Computed values

[r2SCAN+rVV10] In2Al3BiSb4 (R3m), (11-23) facet: surface energy per unit area = 0.65 J m-2
[DFT-r2SCAN] Ta4CN3 (P-6m2), (21-30) facet: surface energy per unit area = 2.92 J m-2
[DFT-r2SCAN] Co4N (Pm-3m), (100) surface: surface energy per unit area = 1.82 J m-2
[r2SCAN+rVV10] SeO2 (selenium dioxide) (P63/m), (10-11) facet (remark: perhaps lowered by a distortion): surface energy per unit area = 0.47 J m-2
[DFT-r2SCAN] Sc2WC2N (P63/mmc), (10-12) facet: surface energy per unit area = 2.06 J m-2
[DFT-r2SCAN] Sc2Ti3Sn3 (P63/mcm), (10-10) facet: surface energy per unit area = 0.96 J m-2
[DFT-r2SCAN] ScMoC2 (P63/mmc), (20-23) facet: surface energy per unit area = 2.22 J m-2
[DFT-r2SCAN] LuInO3 (R-3), (11-20) surface: surface energy per unit area = 1.46 J m-2